First-principles data

gas-phase protolysis Ni(CH2CHCH2)Cp + H2O2 → Ni(OOH)Cp + CH3CHCH2
functional: transition-state theory with Eckart tunneling on ωB97M-V//ωB97X-D3(BJ)
remark: this method missed its lab check on rates; needs a change of spin, so may be far slower; another path, which needs no crossing of spins, may set the rate
log10 of the per-collision reaction probability at 100 °C for the triplet pathway in the high-pressure limit: -11.9
log10 of the per-collision reaction probability at 200 °C for the triplet pathway in the high-pressure limit: -10.2
log10 of the per-collision reaction probability at 300 °C for the triplet pathway in the high-pressure limit: -9.1
log10 of the per-collision reaction probability at 400 °C for the triplet pathway in the high-pressure limit: -8.3

reaction of Ta(OH)Br4 with H2O to form Ta(OH)2Br3 and HBr in the gas phase
functional: transition-state theory with Eckart tunneling on ωB97M-V//ωB97X-D3(BJ)
remark: this method missed its lab check on rates
log10 of the fraction of collisions leading to reaction at 100 °C (high-pressure limit): -4.9
log10 of the fraction of collisions leading to reaction at 200 °C (high-pressure limit): -4.9
log10 of the fraction of collisions leading to reaction at 300 °C (high-pressure limit): -4.8
log10 of the fraction of collisions leading to reaction at 400 °C (high-pressure limit): -4.7

the gas-phase protolysis Al(C2H5)2I + HI → Al(C2H5)I2 + C2H6
functional: transition-state theory with Eckart tunneling on ωB97M-V//ωB97X-D3(BJ)
remark: this method missed its lab check on rates
log10 of the fraction of collisions leading to reaction at 100 °C (high-pressure limit): -5.9
log10 of the fraction of collisions leading to reaction at 200 °C (high-pressure limit): -5.6
log10 of the fraction of collisions leading to reaction at 300 °C (high-pressure limit): -5.3
log10 of the fraction of collisions leading to reaction at 400 °C (high-pressure limit): -5.1

the gas-phase protolysis TaCp(CO)4 + N2H4 → Ta(NH2NH)(CO)4 + CpH
functional: transition-state theory with Eckart tunneling on ωB97M-V//ωB97X-D3(BJ)
remark: this method missed its lab check on rates
log10 of the fraction of collisions leading to reaction at 100 °C (high-pressure limit): -25.4
log10 of the fraction of collisions leading to reaction at 200 °C (high-pressure limit): -21.3
log10 of the fraction of collisions leading to reaction at 300 °C (high-pressure limit): -18.7
log10 of the fraction of collisions leading to reaction at 400 °C (high-pressure limit): -16.7